Crystal & Symmetry & System & Theory & Remark & E$_{vac}$ − E$_{CBM}$ [eV] \\
\hline
H1 Li4 P1 (001) surface & #88 & film thickness 15.1 Å & r2SCAN & - & 1.81 \\
ordered In$_{0.5}$Ga$_{0.5}$Se$_{0.5}$Te$_{0.5}$ & #8 & 2D form, number of layers: 1 & LDA & doubtful & 4.18 \\